First-principles data

tetragonal Hf5Pd3 [P4/mmm] was studied in GGA-PBEsol (remark: without LO-TO splitting), where its highest zone-center phonon frequency equals 163 cm⁻¹.